1. InAlPSb (P3m1), +1.5% biaxial strain in the (11-20) plane: PBEsol computed E$_{gap}$ 0.00 eV
2. InAu$_{2}$Sb$_{2}$ (I4/mmm): r2SCAN+SOC computed E$_{gap}$ 0.00 eV